Calculated properties

Within mBJ, Sc2Ni2SnTe (space group R3m) is found to have a calculated minimum direct energy gap of 0.822 eV. Within r2SCAN meta-GGA, SnGe (space group I-4m2) (+2.4% biaxial strain in the (001) plane) is found to have an electronic density of states near the Fermi level (within about 0.2 eV) of 0.095 states/eV per atom, an energy relative to the unstrained structure of 8.317 meV atom⁻¹ and a direction-averaged in-plane stress σ_ip (positive for tension) of 1.937 GPa. Within DFT (PBEsol), HfSnO4 (space group Cmmm) (biaxially strained by +1% in the (001) plane) is found to have an energy relative to the unstrained structure of 2.450 meV atom⁻¹ and a direction-averaged in-plane stress σ_ip (positive for tension) of 3.359 GPa. Mg10AlAs (space group Amm2) (-1.2% uniaxial deformation along [010]) was studied in RPBE, where its calculated bandgap equals 0.00 eV. rhombohedral KNbO3 (space group R3m) (biaxially strained by +1% in the (0001) plane) was studied in HSE06 hybrid DFT, where its calculated minimum direct energy gap equals 5.019 eV. IrCo2Pt (space group C2/m) (biaxially strained by +2% in the (001) plane) was studied in DFT (PBEsol) (remark: doubtful), where its energy relative to the unstrained structure equals 13.40 meV atom⁻¹. HfSnS4 (space group C2/m) (-3.6% uniaxial deformation along [001]) was studied in PBE+D3(BJ), where its V/N equals 21.9 Å³ per atom. NaBiS2 (space group R-3m) was studied in DFT (PBE), where its E_form equals -0.76 eV atom⁻¹.